With transition-state theory with Eckart tunneling on PBE0-D3(BJ)//ωB97X-D3(BJ), we obtain for RhCl(CO) + H2S → RhH(SH)Cl(CO) (gas phase, oxidative addition) (remark: the same calculation in ωB97M-V missed its lab check on rates; in ωB97M-V at 300 °C it's limited by collisions, so only an upper bound; needs a change of spin, so may be far slower; another path, which needs no crossing of spins, may set the rate; overstated, as the saddle lies below the reactants; may be far slower at low pressure) a singlet-channel log₁₀[k∞(100 °C)/(cm³ molecule⁻¹ s⁻¹)] of -9.4, a singlet-channel log₁₀[k∞(200 °C)/(cm³ molecule⁻¹ s⁻¹)] of -9.3, a singlet-channel log₁₀[k∞(300 °C)/(cm³ molecule⁻¹ s⁻¹)] of -9.3 and a singlet-channel log₁₀[k∞(400 °C)/(cm³ molecule⁻¹ s⁻¹)] of -9.3. Calculations on the gas-phase oxidative addition Rh(C2H4)Cp + SiHCl3 → RhH(SiCl3)(C2H4)Cp with transition-state theory with Eckart tunneling on r²SCAN-D4//ωB97X-D3(BJ) (remark: the same calculation in ωB97M-V missed its lab check on rates; overstated, as the saddle lies below the reactants; may be far slower at low pressure) yield a base-10 logarithm of the limiting high-pressure rate constant k∞ in cm³ molecule⁻¹ s⁻¹ at 100 °C of -11.6, a base-10 logarithm of the limiting high-pressure rate constant k∞ in cm³ molecule⁻¹ s⁻¹ at 200 °C of -12.4, a base-10 logarithm of the limiting high-pressure rate constant k∞ in cm³ molecule⁻¹ s⁻¹ at 300 °C of -12.9 and a base-10 logarithm of the limiting high-pressure rate constant k∞ in cm³ molecule⁻¹ s⁻¹ at 400 °C of -13.3. With transition-state theory with Eckart tunneling on PBE0-D3(BJ)//ωB97X-D3(BJ), we obtain for the gas-phase reaction Pt(OH)F5 + H2O → Pt(OH)2F4 + HF (remark: the same calculation in ωB97M-V missed its lab check on rates; strong spin-orbit coupling is left out) a base-10 logarithm of the limiting high-pressure rate constant k∞ in cm³ molecule⁻¹ s⁻¹ at 100 °C of -20.3, a base-10 logarithm of the limiting high-pressure rate constant k∞ in cm³ molecule⁻¹ s⁻¹ at 200 °C of -18.6, a base-10 logarithm of the limiting high-pressure rate constant k∞ in cm³ molecule⁻¹ s⁻¹ at 300 °C of -17.5 and a base-10 logarithm of the limiting high-pressure rate constant k∞ in cm³ molecule⁻¹ s⁻¹ at 400 °C of -16.7. Calculations on the gas-phase insertion pathway from RhH(CO)4 + GeH2 to Rh(GeH3)(CO)4 with transition-state theory with Eckart tunneling on CCSD(T)//ωB97X-D3(BJ) (remark: the same calculation in ωB97M-V missed its lab check on rates; a lower saddle may exist; overstated, as the saddle lies below the reactants; may be far slower at low pressure; its basis overbinds saddles with such heavy atoms, so the barrier is probably too low) yield a base-10 logarithm of the limiting high-pressure rate constant k∞ in cm³ molecule⁻¹ s⁻¹ at 100 °C of -9.5, a base-10 logarithm of the limiting high-pressure rate constant k∞ in cm³ molecule⁻¹ s⁻¹ at 200 °C of -9.5, a base-10 logarithm of the limiting high-pressure rate constant k∞ in cm³ molecule⁻¹ s⁻¹ at 300 °C of -9.7 and a base-10 logarithm of the limiting high-pressure rate constant k∞ in cm³ molecule⁻¹ s⁻¹ at 400 °C of -10.1. Calculations on the gas-phase reaction W(NH2)Cl5 + NH3 → W(NH2)2Cl4 + HCl with transition-state theory with Eckart tunneling on PBE0-D3(BJ)//ωB97X-D3(BJ) (remark: the same calculation in ωB97M-V missed its lab check on rates) yield a base-10 logarithm of the limiting high-pressure rate constant k∞ in cm³ molecule⁻¹ s⁻¹ at 100 °C of -18.1, a base-10 logarithm of the limiting high-pressure rate constant k∞ in cm³ molecule⁻¹ s⁻¹ at 200 °C of -17.3, a base-10 logarithm of the limiting high-pressure rate constant k∞ in cm³ molecule⁻¹ s⁻¹ at 300 °C of -16.8 and a base-10 logarithm of the limiting high-pressure rate constant k∞ in cm³ molecule⁻¹ s⁻¹ at 400 °C of -16.3. With transition-state theory with Eckart tunneling on r²SCAN-D4//ωB97X-D3(BJ), we obtain for CoH(PF3)3 + SiH2Cl2 → CoH(SiH2Cl)Cl(PF3)3 (gas phase, oxidative addition) (remark: the same calculation in ωB97M-V missed its lab check on rates; overstated, as the saddle lies below the reactants; may be far slower at low pressure) a base-10 logarithm of the limiting high-pressure rate constant k∞ in cm³ molecule⁻¹ s⁻¹ at 100 °C of -13.1, a base-10 logarithm of the limiting high-pressure rate constant k∞ in cm³ molecule⁻¹ s⁻¹ at 200 °C of -13.8, a base-10 logarithm of the limiting high-pressure rate constant k∞ in cm³ molecule⁻¹ s⁻¹ at 300 °C of -14.2 and a base-10 logarithm of the limiting high-pressure rate constant k∞ in cm³ molecule⁻¹ s⁻¹ at 400 °C of -14.5. Calculations on the gas-phase silylation Pt(CH3)3Cp + SiH4 → Pt(SiH3)(CH3)2Cp + CH4 with transition-state theory with Eckart tunneling on ωB97M-V//ωB97X-D3(BJ) (remark: not checked against measurements; part of the path wasn't followed, so the barrier may be higher; a lower saddle may exist; one step's saddle wasn't found in DFT) yield a base-10 logarithm of the limiting high-pressure rate constant k∞ in cm³ molecule⁻¹ s⁻¹ at 100 °C of -35.8, a base-10 logarithm of the limiting high-pressure rate constant k∞ in cm³ molecule⁻¹ s⁻¹ at 200 °C of -31.2, a base-10 logarithm of the limiting high-pressure rate constant k∞ in cm³ molecule⁻¹ s⁻¹ at 300 °C of -28.2 and a base-10 logarithm of the limiting high-pressure rate constant k∞ in cm³ molecule⁻¹ s⁻¹ at 400 °C of -26.0. Calculations on the gas-phase protolysis Sc(acac)3 + HI → Sc(acac)2I + Hacac (Hacac: acetylacetone (enol), acac: acetylacetonate) with transition-state theory with Eckart tunneling on ωB97M-V//ωB97X-D3(BJ) (remark: this method missed its lab check on rates; overstated, as the saddle lies below the reactants) yield a base-10 logarithm of the limiting high-pressure rate constant k∞ in cm³ molecule⁻¹ s⁻¹ at 100 °C of -15.0, a base-10 logarithm of the limiting high-pressure rate constant k∞ in cm³ molecule⁻¹ s⁻¹ at 200 °C of -14.9, a base-10 logarithm of the limiting high-pressure rate constant k∞ in cm³ molecule⁻¹ s⁻¹ at 300 °C of -14.9 and a base-10 logarithm of the limiting high-pressure rate constant k∞ in cm³ molecule⁻¹ s⁻¹ at 400 °C of -14.8. With transition-state theory with Eckart tunneling on r²SCAN-D4//ωB97X-D3(BJ), we obtain for the gas-phase oxidative addition Ru(Me-amd)2(CO) + CH4 → RuH(Me-amd)2(CH3)(CO) (Me-amd: N,N'-dimethylacetamidinate) (remark: the same calculation in ωB97M-V missed its lab check on rates; one step's saddle wasn't found in DFT; may be far slower at low pressure) a base-10 logarithm of the limiting high-pressure rate constant k∞ in cm³ molecule⁻¹ s⁻¹ at 100 °C of -27.1, a base-10 logarithm of the limiting high-pressure rate constant k∞ in cm³ molecule⁻¹ s⁻¹ at 200 °C of -24.2, a base-10 logarithm of the limiting high-pressure rate constant k∞ in cm³ molecule⁻¹ s⁻¹ at 300 °C of -22.2 and a base-10 logarithm of the limiting high-pressure rate constant k∞ in cm³ molecule⁻¹ s⁻¹ at 400 °C of -20.8. Calculations on the gas-phase reaction Ru(EtCp)(dmpd) + Si(NH2)4 → Ru(EtCp)(NH2) + Si(NH2)3(CH(C(CH2)(CH3))2) (second reactant: a molecular model of an amino group; surface modeled: silicon nitride; dmpd: 2,4-dimethylpentadienyl) with transition-state theory with Eckart tunneling on ωB97M-V//ωB97X-D3(BJ) (remark: not checked against measurements; another of the model's groups binds in the highest saddle, which may lie too low) yield a base-10 logarithm of the limiting high-pressure rate constant k∞ in cm³ molecule⁻¹ s⁻¹ at 100 °C of -47.2, a base-10 logarithm of the limiting high-pressure rate constant k∞ in cm³ molecule⁻¹ s⁻¹ at 200 °C of -39.6, a base-10 logarithm of the limiting high-pressure rate constant k∞ in cm³ molecule⁻¹ s⁻¹ at 300 °C of -35.5 and a base-10 logarithm of the limiting high-pressure rate constant k∞ in cm³ molecule⁻¹ s⁻¹ at 400 °C of -32.7. With transition-state theory with Eckart tunneling on PW6B95-D3(BJ)//ωB97X-D3(BJ), we obtain for the gas-phase protolysis WCl2F3 + HF → WClF4 + HCl (remark: the same calculation in ωB97M-V missed its lab check on rates; overstated, as the saddle lies below the reactants; strong spin-orbit coupling is left out) a base-10 logarithm of the limiting high-pressure rate constant k∞ in cm³ molecule⁻¹ s⁻¹ at 100 °C of -12.1, a base-10 logarithm of the limiting high-pressure rate constant k∞ in cm³ molecule⁻¹ s⁻¹ at 200 °C of -12.4, a base-10 logarithm of the limiting high-pressure rate constant k∞ in cm³ molecule⁻¹ s⁻¹ at 300 °C of -12.6 and a base-10 logarithm of the limiting high-pressure rate constant k∞ in cm³ molecule⁻¹ s⁻¹ at 400 °C of -12.7.